AuInZr in F-43m by WC -> calculated smallest valence-to-conduction band gap at the same k-point 0.527 eV